Computed values

compound	space group	system	functional	remark	isotropic ⁶⁹Ga hyperfine coupling a [MHz]	axial ⁶⁹Ga hyperfine coupling b (A∥ = a + 2b) [MHz]
wurtzite gallium mononitride	P6₃mc, #186	Ga-site Pb (PbGa), charge 0, spin 1/2, about C3v symmetry, nucleus: Ga with 4 N at 1.92 to 1.95 Å, 1.92 Å from the atom with the most spin, mean of 3 alike	PBEsol on HSE06 geometries	the isotropic part lacks core polarization	-14.5	0.82